Simulation summary

We ran HSE on tetragonal Ir2CdAl (P4/mmm) and found that its density of states N(E) averaged over approximately EF ± 0.2 eV is 0.221 states/eV per atom, its mean Fermi speed is 10.07 10⁵ m/s, its Hill-averaged shear modulus GH is 101.0 GPa, its Hill-averaged Young's modulus is 260.4 GPa, its elastic stiffness c11 is 340.5 GPa and its elastic stiffness c12 is 135.8 GPa.

We ran DFT-LDA on orthorhombic Ga2Al2N3As (Pmm2) and found that its density of states N(E) averaged over approximately EF ± 0.2 eV is 0.106 states/eV per atom.

When tetragonal Ti4RuCu3 (P4mm) is calculated with LAK, the density of states N(E) averaged over approximately EF ± 0.2 eV is 0.798 states/eV per atom.

When TiPS (Immm) is calculated with WC, the density of states N(E) averaged over approximately EF ± 0.2 eV is 0.176 states/eV per atom.

We ran optB86b-vdW on delta-WN (P-6m2) (+1.5% shear strain between [0001] and [1-100]) and found that its density of states N(E) averaged over approximately EF ± 0.2 eV is 0.514 states/eV per atom, its mean Fermi speed is 7.053 10⁵ m/s, its strain-induced change in total energy is 0.871 meV per atom and its shear stress τ is 1.876 GPa.

We ran GGA-PBEsol on tetragonal CoAl2 (I4/mmm) and found that its density of states N(E) averaged over approximately EF ± 0.2 eV is 0.503 states/eV per atom, its mean Fermi speed is 3.140 10⁵ m/s, its Hill-averaged shear modulus GH is 72.10 GPa, its Hill-averaged Young's modulus is 186.7 GPa, its elastic stiffness c11 is 187.8 GPa and its elastic stiffness c12 is 155.3 GPa.

When BaCuAs2 (Cmcm) is calculated with GGA-PBEsol, the density of states N(E) averaged over approximately EF ± 0.2 eV is 0.326 states/eV per atom.

We ran DFT-LDA on trigonal InAuSb2 (P3m1) and found that its density of states N(E) averaged over approximately EF ± 0.2 eV is 0.522 states/eV per atom and its mean Fermi speed is 6.597 10⁵ m/s.